Computed values

| compound | symmetry | system | functional | result |
|---|---|---|---|---|
| rhombohedral GaAlO3 | R3c | +2.4% (0001) biaxial strain | GGA-PBE | hole mass (harmonic mean over directions) 1.902 m_e; energy relative to the unstrained cell 16.01 meV/atom; mean in-plane stress, positive in tension 11.12 GPa |
| Ga6Se5S | - | atomically thin sheet | HSE06@PBE | computed smallest direct gap 2.732 eV |